Crystal, Symmetry, System, Theory, Result
ordered W0.5Mo0.5O2, "P-6m2, no. 187", -2% isotropic strain within the (0001) plane, optB88-vdW, electron effective mass m* 0.68 m₀
alpha-quartz SiO2, P3221, -0.5% biaxial strain in the (0001) plane, Tersoff (force field), "strain energy per atom 0.227 meV per atom; average in-plane normal stress (+ tensile, − compressive) -0.531 GPa"